GGA-PBE gives a Rh2Cu(1 0 1) slab in I4/mcm (7.3 Å film) a workfunction of 4.55 eV. r²SCAN gives the (10-10) surface of Ti3CN2 in P-3m1 (7.9 Å film) a workfunction of 3.98 eV. r²SCAN gives a TiNbAl6(0 1 0) slab in C2/m (5.8 Å film) a workfunction of 4.41 eV. r²SCAN predicts that a Nb2CN(11-20) slab in R-3m (7.9 Å film) has a workfunction of 3.57 eV. DFT-LDA gives a CsCl-type LiAg(1 1 0) slab (6.7 Å film) a workfunction of 3.90 eV. GGA-PBE gives a (11-20)-oriented surface of Tl (thallium) in P6_3/mmc (8.6 Å film) a workfunction of 3.51 eV. When Tl (hcp, P63/mmc) is measured, the work function is 3.7 eV. GGA-PBEsol predicts that a MoRu(11-20) slab in P-6m2 (4.1 Å film) has a workfunction of 4.17 eV. AM05 predicts that a pyrite-type ruthenium dioxide(1 1 0) slab (5.1 Å film) has a workfunction of 4.63 eV. As measured, RuO2 (P42/mnm) has a work function of 4.95 eV (uniformly oxidised above 600 C).